Calculated properties

## 2H-AlN, aluminum-site silicon neighboring aluminum-site titanium (SiAl–TiAl), charge +1, spin 1/2, about C1 symmetry, nucleus: Ti with 4 N at 1.95 to 2.06 Å, part of the defect and with the most spin
DD-PBE0 on HSE06 geometries results
remark: transition-metal guests' couplings missed their lab check; the orbital term is left out, and may be large
A$_{dip}$(⁴⁷Ti) (A∥ = A$_{iso}$ + 2A_dip): 15.8 MHz